Ir4Al3Si in No. 229 by r2SCAN -> V/N 13 A^3/atom
CsSrSb in No. 129 by r2SCAN+rVV10 -> V/N 47 A^3/atom
Sc16Ge11I in No. 81 by r2SCAN -> V/N 20 A^3/atom
Ir3Si in No. 140 by r2SCAN -> V/N 14 A^3/atom